Calculated properties

Task: estimate the rev-vdW-DF2 result for tetragonal yttrium oxychloride (P4/nmm) ((001)-plane biaxial strain: +3%, cell clamped out of plane) (remark: doubtful).
Answer: harmonic average of the effective mass of holes over crystal directions 1.091 mₑ

Q: What does DFT (PBEsol) give for InNaO (P4/mmm)?
A: The atomic volume is 16.6 Å3/atom.